{"formula": "Hf4SbAs2P", "sg": "P-6m2", "xc": "optB88-vdW", "density of electronic states g(E) within roughly 0.4 eV on either side of the Fermi level [states/eV per atom]": 0.302}